First-principles data

Ba2WInO6 in Fm-3m was studied in r2SCAN, where its near-Fermi-level density of states (DOS, window half-width ≈ 0.2 eV) equals 0.794 states/eV per atom, its G_Hill equals 74.19 GPa, its Young's modulus E in the Hill approximation equals 193.1 GPa, its single-crystal elastic constant C11 equals 262.5 GPa, its single-crystal elastic constant C12 equals 112.0 GPa and its single-crystal elastic constant C44 equals 73.50 GPa.